unsupported (011̄2) slab of corundum-type α-Ga₂O₃ (space group R3̄c) containing 10 cation layers, clean slab, indexed to a 5.0 × 5.0 × 13.4 Å bulk cell by r²SCAN+rVV10 (remark: the same calculation in HSE06 missed its lab check; the k-mesh can miss a band edge) -> IP (bulk VBM, average of both sides) 7.33 eV
AlCpCl2 adsorbed on Al/Co-terminated CoAl(110) by detailed balance with unit sticking on RPBE//rev-vdW-DF2 (remark: the same calculation in rev-vdW-DF2 missed its lab check on binding energies) -> log10 of the desorption rate constant in s⁻¹ at 200 °C 5.4, log10 of the desorption rate constant in s⁻¹ at 300 °C 7.8, log10 of the desorption rate constant in s⁻¹ at 400 °C 9.4
amorphous MoO₃, OH coverage 4.1 nm⁻² (native MoOx model), reaction O-H* + HfCl4 → O-HfCl3* + HCl, cell footprint 1.46 nm², gas pressure set to 10 Pa by transition-state theory on r²SCAN+rVV10 (remark: this method missed its lab check on sticking probabilities; one patch of a glass that a learned potential made) -> log10 of net reaction events per site per second at 150 °C, disregarding competing reactions 4.1, log10 of net reaction events per site per second at 250 °C, disregarding competing reactions 4.0, log10 of net reaction events per site per second at 350 °C, disregarding competing reactions 3.9, log10 of net reaction events per site per second at 450 °C, disregarding competing reactions 3.7
amorphous oxide with a metal composition of In:Ga:Zn = 1:1:4, Zn atom (neighbours O at 1.97, 2.04, 2.05, 2.13 and 2.36 Å; nearest metal Zn at 2.69 Å), melt-quench model no. 4, without defects by LAK ΔSCF on r²SCAN geometries (remark: not checked against measurements; a learned potential made the glass) -> core-electron binding energy shift ΔCEBE of Zn 2p from the Zn mean in the defect-free film 0.47 eV
the gas-phase dissociative ionization e⁻ + GaCl2(NEtMe) → GaCl2⁺ + NEtMe + 2 e⁻ by r²SCAN-D4//ωB97X-D3(BJ) (remark: not checked against measurements) -> Eth (thermochemical, 0 K) 11.15 eV
wurtzite AlN co-doped with Li (8.33% of cation sites) and V (8.33% of cation sites), zero stress, one Al₄₀Li₄V₄N₄₈ special quasirandom structure (SQS) by r²SCAN+rVV10 (remark: not checked against measurements; only r2SCAN+rVV10 found the lowest electronic state) -> a-axis lattice constant 3.135 Å, lattice constant c 4.938 Å
amorphous oxide with a metal composition of In:Ga:Zn = 2:1:3, Zn atom (bonded to 4 O; 2.38 Å from the defect) at interstitial H (charge +1; as a hydroxyl; nearest metals Zn at 2.3 Å, Zn at 2.4 Å, Ga at 2.5 Å, In at 2.9 Å and In at 2.9 Å) by r2SCAN meta-GGA (remark: not checked against measurements; a learned potential made the glass; without the cell's charged background, about 0.2 eV higher per unit of positive charge; with the core hole its sign may differ) -> Zn 1s binding energy shift in the initial-state approximation, relative to the Zn mean in the pristine film -0.05 eV, change in the atom's initial-state Zn 1s binding energy on introducing the defect 0.01 eV
aqueous cleavage of the Si-Si bond of Si(BH3⁻)(SiH3)(OH)-SiH3 (a cluster model of silicon with boron) by HF, 3 extra explicit H2O, [etchant] = 1 M, direct route, no adduct by PBE0-D3(BJ)/SMD//B3LYP-D4 (remark: this method missed its lab check) -> overall free-energy barrier ΔG‡ (25 °C, largest climb from the reactants or any earlier minimum) 103.1 kJ/mol, log₁₀(k_TST/s⁻¹) per bond (25 °C, [etchant] = 1 M) -5.3
model SiOCH: methylated a-SiO₂, 2.8 Si-CH₃ nm⁻², 1.4 OH nm⁻², reaction O-H* + SiH3(NSi2H6) → O-SiH2(NSi2H6)* + H2, 1.45 nm² periodic slab model by r²SCAN+rVV10 (remark: one patch of a glass that a learned potential made; the slab may have a lower form) -> Bader charge of the reacting O atom at the transition state -1.56 e, Bader charge of the reacting Si atom at the transition state 3.00 e
bare Ru(0001), reaction [C11H19O2]* + HfCp(NMe2)3 → NMe2* + [C11H19O2]Hf(C5H5)(NMe2)2* (HfCp(NMe2)3 = (cyclopentadienyl)tris(dimethylamido)hafnium) at a full inhibitor layer of 2,2,6,6-tetramethyl-3,5-heptanedione (enol) (bound by Hthd → C11H19O2* + ½ H2; 1.9 per nm²), 1.57 nm² cell, gas at 10 Pa by transition-state theory on r²SCAN+rVV10 (remark: not checked against measurements; from a constrained structure, not a true saddle; the final products' energy is unknown; with estimated vibrations) -> log10 of net reaction events per site per second at 150 °C, disregarding competing reactions -32.9, log10 of net reaction events per site per second at 250 °C, disregarding competing reactions -27.9, log10 of net reaction events per site per second at 350 °C, disregarding competing reactions -24.5
hydroxylated (0001) surface of α-Al₂O₃ at a bridging OH coverage of 15.3 nm⁻², band of the bend of OH bonded to two Al (the 2nd highest in wavenumber of 3 such; 2 modes per cell) at the reacting site before the step O-H* + HfI4 → O-HfI3* + HI, slab model with a cell area of 1.4 nm² by DFT (PBEsol) (remark: such values missed their lab check in r2SCAN+rVV10; less sure, as it couples to atoms that were held) -> intensity-weighted band centre (harmonic) 778 1/cm
third transition state in the aqueous cleavage of the Ge-O bond of Ge(OH)3-OSiH3 (a cluster model of SiGe's oxide) by H2SO4, 3 further explicit waters, etchant at 1 mol/L, its parts already together, associative path; at this point: H transfer by ωB97M-V/SMD//B3LYP-D4 -> WBI(Ge–O_leaving) 0.41, IAO charge on the central Ge atom 1.74 e, partial charge on the leaving oxygen from intrinsic atomic orbital analysis -0.83 e
clean (101) surface of anatase TiO₂, etch step *Ti + *OH + HF(g) → *Ti-F + H2O(g) (HF turning OH into H2O; once the site has reacted with 1 HF), in-plane supercell area: 1.16 nm2 by r²SCAN+rVV10 (remark: not checked against measurements) -> pre-reaction adsorption energy, negative for a bound state -0.84 eV, ΔE (separated reactants → separated products) -0.14 eV, ΔE_rxn (separated reactants → adsorbed products, before desorption) -1.01 eV
amorphous oxide with a metal composition of In:Ga:Zn = 1:2:1, Ga atom (bonded to 5 O and 1 H; to 5 O without the defect; 1.86 Å from the defect) at interstitial H (charge -1; as H on metal; nearest metals Zn at 1.7 Å, Ga at 1.9 Å, Ga at 2.5 Å, Ga at 2.8 Å and Zn at 3.1 Å) by r2SCAN meta-GGA (remark: not checked against measurements; a learned potential made the glass; usually not the lowest form at this charge; includes a lasting rearrangement of the glass; without the cell's charged background, about 0.2 eV higher per unit of positive charge; with the core hole its sign may differ) -> Ga 1s binding energy shift in the initial-state approximation, relative to the Ga mean in the pristine film 0.00 eV, change in the atom's initial-state Ga 1s binding energy on introducing the defect -0.24 eV
Y substituted at the W position in non-crystalline W₂N, average over sites by RPBE on r²SCAN geometries (remark: not checked against measurements; a learned potential made the glass) -> substitution energy relative to bulk Y and bulk W 0.76 eV
reaction SiO* → O* + Si* on Si-terminated hexagonal MoSi2(10-11) by rev-vdW-DF2 (remark: this method missed its lab check) -> energy barrier for the surface reaction from the adsorbed initial state 0.46 eV, transition-state energy relative to the gas-phase reactant -2.24 eV
diamond-cubic Ge (space group Fd3̄m, #227), interstitial gold atom (Auᵢ), net charge +1 e by HSE06 (partly with r²SCAN force constants) + T-matrix (remark: not checked against measurements; rough, as an atom is too loosely held to be harmonic) -> resonance frequency for phonon scattering 0.84 THz
aqueous cleavage of the Si-As bond of SiH2(OH)-AsH2 (a cluster model of arsenic-doped silicon) by F⁻, 1 M etchant, 3 more waters treated explicitly, associative channel by PBE0-D3(BJ)/SMD//B3LYP-D4 (remark: this method missed its lab check) -> overall free-energy barrier ΔG‡ (25 °C, largest climb from the reactants or any earlier minimum) 48.5 kJ/mol, log₁₀(k_TST/s⁻¹) per bond (25 °C, [etchant] = 1 M) 4.3
the gas-phase reaction Ru(PF3)5 → Ru(PF3)4 + PF3 by a collision-limit estimate on r²SCAN-D4//PBE0-D3(BJ) (remark: not checked against measurements) -> log₁₀ of the upper-bound high-pressure-limit rate coefficient in s⁻¹ at 200 °C -0.5, log₁₀ of the upper-bound high-pressure-limit rate coefficient in s⁻¹ at 300 °C 3.1, log₁₀ of the upper-bound high-pressure-limit rate coefficient in s⁻¹ at 400 °C 5.6
LiRh₂Ge (space group Fm3̄m, #225), r2SCAN-optimized geometry by LAK + Boltzmann transport with a constant relaxation time (remark: the same calculation in r2SCAN missed its lab check on Hall coefficients for a constant mean free path) -> ordinary RH at 295 K (low-field limit, negative if electron-like) 2.41 ×10⁻¹⁰ m³/C
single Ir atom on freestanding 1H-MoS₂ monolayer with one S vacancy in the top S layer, at its adsorption site for approach from above by r²SCAN+rVV10 (remark: this method missed its lab check) -> height above the mid-plane of the sheet 1.77 Å
the gas-phase protolysis MoF6 + HI → MoF5I + HF by r²SCAN-D4//ωB97X-D3(BJ) (remark: the same calculation in ωB97M-V missed its lab check on transition metals' reaction enthalpies) -> 298 K reaction enthalpy 38.6 kJ/mol
Al,Ge-codoped polar orthorhombic (Pca2_1) HfO₂ with Al on 12.5% and Ge on 6.25% of the cation sites and compensating vacancies on 3.12% of the O sites, zero pressure, single Hf₂₆Al₄Ge₂O₆₂ SQS realization, uniform (no nucleation or domain walls) switching through the tetragonal phase by HSE06 on r²SCAN+rVV10 geometries (remark: the polar phase is strongly distorted; the tetragonal structure is distorted) -> theoretical electronic band gap (at the transition state) 5.16 eV
Si-I, substitutional tin impurity next to an interstitial hydrogen atom (Sn_Si–Hᵢ), net spin moment: 1 μB for charge 0, 0 μB for charge -1 by HISS (remark: one charge is never the lowest (negative U); such values missed their lab check) -> photon energy of vertical emission on electron capture at charge 0, if radiative 0.50 eV, Franck-Condon photoionization energy for electron release from charge -1 0.76 eV, vertical emission energy for radiative hole capture at charge state -1 0.66 eV, vertical optical transition energy for hole ionization at q = 0 0.92 eV
third transition state in the aqueous cleavage of the Si-N bond of Si(NH2)2F-NHSiH3 (a cluster model of silicon nitride) by water (helped by H2PO4⁻), 3 further explicit waters, etchant at 1 mol/L, associative path; at this point: H transfer by ωB97M-V/SMD//B3LYP-D4 -> WBI(Si–N_leaving) 0.80, IAO charge on the central Si atom 1.81 e, partial charge on the leaving nitrogen from intrinsic atomic orbital analysis -1.18 e
Ga-doped wurtzite AlN with Ga on 16.7% of cation sites, stress-free, Al₄₀Ga₈N₄₈ SQS supercell, one configuration, monodomain by r²SCAN+rVV10 (remark: not checked against measurements) -> piezoelectric constant e33 1.34 C/m², piezoelectric constant e31 -0.56 C/m², piezoelectric constant e15 -0.33 C/m², effective thin-film piezoelectric coefficient e31,f -0.92 C/m²
gaseous cyclo[CH(CH(CH3)2)CH2CH2CH(CH3)CH2CH2], 10 Pa in 100 Pa of N2 by unimolecular rate theory on PBE0-D3(BJ) (remark: the same calculation in ωB97M-V missed its lab check on main-group rates; faster routes may be missing) -> log k upper limit (base 10, k in s⁻¹) for total one-step unimolecular decomposition at 100 °C -24.0, log k upper limit (base 10, k in s⁻¹) for total one-step unimolecular decomposition at 200 °C -14.4, log k upper limit (base 10, k in s⁻¹) for total one-step unimolecular decomposition at 300 °C -8.1, log k upper limit (base 10, k in s⁻¹) for total one-step unimolecular decomposition at 400 °C -3.7, lower bound on decomposition temperature T_dec, defined by a total one-step unimolecular rate of 0.01 s⁻¹ 450 °C
reaction CNH₂* → CNH* + H* on Ru/Si-terminated CsCl-type RuSi(110) by rev-vdW-DF2 (remark: this method missed its lab check) -> energy barrier for the surface reaction from the adsorbed initial state 1.32 eV
gas-phase ion-pair formation e⁻ + MoCl4(NCMe) → MoCl4⁻ + MeCN⁺ + e⁻, NCMe: acetonitrile by B2GP-PLYP-D3(BJ)//ωB97X-D3(BJ) (remark: not checked against measurements) -> Eth (thermochemical, 0 K) 10.27 eV
gaseous Co(tBu-dad)2, tBu-dad: 1,4-di-tert-butyl-1,4-diazabutadiene by PBE0-D3(BJ) -> d(Co-N), centre to ligand 1.970 Å, intrinsic atomic orbital charge on the central Co 1.18 e, Bader charge of the central Co atom 1.19 e
low-density amorphous InGaZnO₄ (4.75 g/cm³), Ga atom (bonded to 4 O at 1.81 to 1.89 Å) (the 2nd highest in coupling of 4 such), melt-quench model no. 8, without defects by r2SCAN meta-GGA (remark: such values missed their lab check; a learned potential made the glass) -> ⁷¹Ga quadrupolar coupling constant C_Q 13.5 MHz, electric field gradient asymmetry parameter 0.52
HF on Si₀.₅Ge₀.₅(100) with mixed Si–Ge dimers, OH on the Si end and H on the Ge end, on alternate sides of the row, adsorbed as the whole molecule, 0.82 per square nanometre by HSE06-D3//r²SCAN+rVV10 (remark: not checked against measurements; one random arrangement of the alloy) -> Ead (negative values indicate attraction to the surface) -0.66 eV